HSE06@PBE run on thortveitite-type In2Ge2O7 [C2/m], at 5 GPa finished: theoretical min. direct gap = 4.041 eV [measured: In2Ge2O7 (C2/m) at ambient pressure: band gap 4.43 eV]
DFT (PBEsol) run on ordered AlP0.5As0.5 [R3m], -1.5% uniaxial deformation along [1-100], cell otherwise fixed finished: E_strained − E_unstrained = 2.297 meV atom⁻¹, applied uniaxial stress (σ > 0 for tension) = -2.215 GPa
DFT (LDA) run on FeAsS [P21/c], -3% (100) biaxial strain, out-of-plane dimension fixed finished: mean in-plane stress (negative in compression) = -17.16 GPa
CHGNet 0.3.0 (machine-learned potential) run on BaCoSO [Cmcm], uniaxial strain ∥ [010]: +2.25% finished: E_strained − E_unstrained = 0.730 meV atom⁻¹, applied uniaxial stress (σ > 0 for tension) = 0.521 GPa
DFT (PBE) run on Ta3Mo3C4 [P3m1] finished: lattice constant a = 3.117 Å, c lattice constant = 29.40 Å, mass density = 11.80 g/cm^3, average distance from each atom to its closest neighbor = 2.161 Å, smallest first-neighbour distance of carbon = 2.068 Å, longest C–neighbour distance in the first coordination sphere = 2.251 Å
PBE+U run on Ba5ZrV4O15 [P1] finished: theoretical k-mesh bandgap (can be wider than the actual bandgap, values under 0.1 eV given as 0) = 1.14 eV
PET-OMat-S (machine-learned potential) run on Ag2PdSn [P3m1] finished: cell volume per atom = 19 Å3/atom
optB86b-vdW run on Ni [Fm-3m] finished: density of states within about 0.2 eV of the Fermi energy = 1.677 states/eV per atom, mean Fermi velocity ⟨vF⟩ = 2.811 10⁵ m/s, spin polarization P close to the Fermi level = -80.05 %, Hill-averaged shear modulus GH = 98.54 GPa, VRH Young's modulus = 255.7 GPa, elastic stiffness coefficient c11 = 291.5 GPa [measured: shear modulus 73 GPa, Young's modulus 200 GPa (fcc), C11 250 GPa (single crystal, 298 K, demagnetised)]
DFT (PBEsol) run on TaRu2Al [P4/mmm], shear strain of +1.5% between the [100] and [001] directions finished: density of states within about 0.2 eV of the Fermi energy = 0.228 states/eV per atom, mean Fermi velocity ⟨vF⟩ = 4.902 10⁵ m/s, E_strained − E_unstrained = 1.201 meV atom⁻¹, τ = 1.769 GPa
DFT (PBE) run on IrCoAl4 [Cmmm], uniaxial strain ∥ [100]: -0.75% finished: density of states within about 0.2 eV of the Fermi energy = 0.423 states/eV per atom
DFT (PBEsol) run on Hf3Nb3C4 [P3m1], at 12 GPa finished: theoretical VBM–CBM gap = 0.0 eV
DFT (PBE) run on ordered Na0.25Li0.75H [Pmmm], (100) in-plane biaxial strain of +1.5% finished: lattice constant a = 2.971 Å, cell length b = 4.336 Å, c lattice constant = 6.142 Å, mass density = 1.004 g/cm^3, average distance from each atom to its closest neighbor = 2.068 Å, smallest first-neighbour distance of lithium = 2.008 Å
DFT (r2SCAN) run on CaCo2Ge2O8 [Cc] finished: net spin moment = 0.6 Bohr magnetons per atom
DFT (PBE) run on HoDy4V2B6 [R-3m] finished: lattice constant a = 5.469 Å, c lattice constant = 24.04 Å
DFT (PBEsol) run on ordered Ga0.5Al0.5As [P3m1] finished: cell volume per atom = 23 Å3/atom
DFT (PBE) run on EuZn2CSe [P3m1], -3% (0001) biaxial strain, out-of-plane dimension fixed finished: average distance from each atom to its closest neighbor = 2.301 Å, smallest first-neighbour distance of zinc = 2.057 Å, longest Zn–neighbour distance in the first coordination sphere = 2.203 Å